Simulation summary

* TiGeSi, (010) film, about 8 Å thick (on the ordered crystal's own axes), with Sn for the outermost Ge: LDA density of states within about 0.2 eV of the Fermi level 0.656 states/eV per atom
* PtPdGeSi(100) in No. 31, 3.6 Å thick layer: PBEsol density of states within about 0.2 eV of the Fermi level 0.582 states/eV per atom
* B27 FeB(001), 7.9 Å thick layer: PBEsol density of states within about 0.2 eV of the Fermi level 0.662 states/eV per atom, spin polarisation near the Fermi level -43.27 %, largest spin moment on one atom 1.848 μB
* rock-salt YAs in Fm-3m, (001) surface, 11.5 Å film: PBEsol density of states within about 0.2 eV of the Fermi level 0.101 states/eV per atom